DFT results

compound & symmetry & system & measured & method & remark & result \\
\hline
PbTa$_2$ & Cmcm & - & - & PBEsol & - & lowest optical phonon at the zone centre (negative if imaginary) 62.18 cm⁻¹ \\
YInO3 & P63/mmc & - & - & r2SCAN & - & lowest optical phonon at the zone centre (negative if imaginary) -32.27 cm⁻¹ \\
SrPtWO6 & P312 & - & - & r2SCAN+D3(BJ)-ATM & - & lowest optical phonon at the zone centre (negative if imaginary) 94.47 cm⁻¹; mean electronic relative permittivity 4.808; long-wavelength refractive index (mean over directions) 2.193; birefringence (extraordinary less ordinary index) -0.566 \\
AgCu & P$\bar{6}$m2 & - & - & HSE06 & - & lowest optical phonon at the zone centre (negative if imaginary) 80.35 cm⁻¹ \\
MgMoS$_4$ & P2/c & - & - & r2SCAN & - & lowest optical phonon at the zone centre (negative if imaginary) 36.43 cm⁻¹ \\
NiTaTi$_2$ & P4/mmm & lattice fixed to that of Ti$_2$MoNi & - & r2SCAN & - & lowest optical phonon at the zone centre (negative if imaginary) 145.0 cm⁻¹ \\
Ca$_2$Pt$_3$Sb & R$\bar{3}$m & - & - & MACE-MPA-0 (machine-learned potential) & - & lowest optical phonon at the zone centre (negative if imaginary) 52.51 cm⁻¹ \\
ZnZr$_5$ & P$\bar{6}$2m & +1.5% shear deformation between [1$\bar{1}$00] and [11$\bar{2}$0] & - & HSE06 & - & lowest optical phonon at the zone centre (negative if imaginary) 64.95 cm⁻¹ \\
HfNbTa2Ge2 & Cmcm & at 2.5 GPa & - & PET-MAD-S 1.6 (machine-learned potential) & - & lowest optical phonon at the zone centre (negative if imaginary) -57.27 cm⁻¹ \\
magnesium monosulfide & R3m & - & - & PBEsol & - & lowest optical phonon at the zone centre (negative if imaginary) 72.74 cm⁻¹ \\
Ag$_2$BeGeSeTe$_3$ & P1 & - & - & PET-OMAD-S (machine-learned potential) & - & lowest optical phonon at the zone centre (negative if imaginary) 28.05 cm⁻¹ \\
As$_2$B$_3$InPSb & Pm & - & - & PBEsol & - & lowest optical phonon at the zone centre (negative if imaginary) 63.15 cm⁻¹ \\
SSe$_4$Zn$_5$ & I$\bar{4}$ & - & - & r2SCAN & - & lowest optical phonon at the zone centre (negative if imaginary) 79.83 cm⁻¹; mean lattice thermal conductivity at 300 K 15.98 W/(m K); lattice thermal conductivity across the c axis at 300 K 16.09 W/(m K); lattice thermal conductivity along the c axis at 300 K 15.75 W/(m K); mean lattice thermal conductivity at 300 K with a single isotope of each element 16.63 W/(m K) \\
SrAu5 & P6/mmm & - & - & PBEsol & - & lowest optical phonon at the zone centre (negative if imaginary) 44.18 cm⁻¹; resistivity from phonons at 300 K (in the basal plane) 18.43 μΩ cm; resistivity from phonons at 300 K (along c) 6.625 μΩ cm; electron-phonon coupling constant λ 0.328; electrons' mean free path at 300 K 12.48 nm \\
Hf2Al & P-62m & - & - & PET-MAD-S 1.6 (machine-learned potential) & - & lowest optical phonon at the zone centre (negative if imaginary) 79.09 cm⁻¹ \\
BaSrPdAg & F-43m & - & - & WC & - & lowest optical phonon at the zone centre (negative if imaginary) 68.43 cm⁻¹ \\
gallium mononitride & R3m & under biaxial strain of -1.6% in the (0001) plane & unstrained GaN (P63mc): electronic permittivity = 5.2, refractive index = 2.33 & PBEsol & - & lowest optical phonon at the zone centre (negative if imaginary) 85.88 cm⁻¹; mean electronic relative permittivity 5.861; long-wavelength refractive index (mean over directions) 2.421; birefringence (extraordinary less ordinary index) 0.050 \\
1T-niobium(IV) telluride & P$\bar{3}$m1 & -1% uniaxial deformation along [1$\bar{1}$00] & - & rev-vdW-DF2 & - & lowest optical phonon at the zone centre (negative if imaginary) 106.3 cm⁻¹ \\
TaWAu8 & Cmmm & - & - & EAM (force field) & - & lowest optical phonon at the zone centre (negative if imaginary) 38.94 cm⁻¹ \\
CuInS$_4$Si & I$\bar{4}$ & under biaxial strain of -0.5% in the (001) plane & - & r2SCAN & - & lowest optical phonon at the zone centre (negative if imaginary) 84.77 cm⁻¹; mean electronic relative permittivity 6.218; long-wavelength refractive index (mean over directions) 2.494 \\
CSi$_5$ & P3m1 & - & - & HSEsol & - & lowest optical phonon at the zone centre (negative if imaginary) 104.8 cm⁻¹ \\
Hg$_2$SeTe & P3m1 & lattice fixed to that of Cd$_2$SeTe & - & PBEsol & - & lowest optical phonon at the zone centre (negative if imaginary) 14.90 cm⁻¹ \\
AgPdZn$_3$ & C2/c & P = 5 GPa & - & r2SCAN & - & lowest optical phonon at the zone centre (negative if imaginary) 50.21 cm⁻¹ \\
Pb2HfSnO6 & R3 & - & - & MACE-MPA-0 (machine-learned potential) & doubtful: it relaxed to a cell whose proportions differ from the given one's by over 8% & lowest optical phonon at the zone centre (negative if imaginary) 76.29 cm⁻¹ \\